Ag4GaZn8 (Pmm2), cadmium-for-silver substitution (site 3 of 4), 6.25% Cd-doped / r²SCAN / lattice constant a 2.799 Å / lattice parameter b 4.358 Å / unit cell dimension c 16.92 Å / ⟨d⟩ from the doped site to its 12 NNs 2.796 Å / relative variation of the volume per atom 0.571 %
Ca3OSi (Imma), tellurium-for-silicon substitution, substituted fraction x = 1/6 / r²SCAN / lattice constant a 6.652 Å / lattice parameter b 9.422 Å / unit cell dimension c 6.666 Å / ⟨d⟩ from the doped site to its 12 NNs 3.422 Å / relative variation of the volume per atom 0.711 %